With r2SCAN, we obtain for an O atom (bonded to 3 In and 1 Zn; 3.70 Å from the defect) at an O vacancy holding one H (charge -1; as H on metal; the missing O was bonded to 2 Ga and 1 Zn; nearest metals Ga at 1.6 Å, Zn at 1.7 Å, Ga at 2.1 Å, Ga at 3.1 Å and Zn at 3.5 Å) in amorphous phase of InGaZnO4 (3 K/ps quench) (remark: not checked against measurements; a learned potential made the glass; it may ionize in a larger cell; metals trap two of the electrons, and in HSE06 such forms are almost never as stable as charge +1; without the cell's charged background, about 0.2 eV higher per unit of positive charge; with the core hole its sign may differ) an initial-state contribution to the O 1s binding energy shift from the average over O atoms in the defect-free film of -0.05 eV and a defect-induced initial-state shift in the O 1s binding energy of the same atom of -0.21 eV.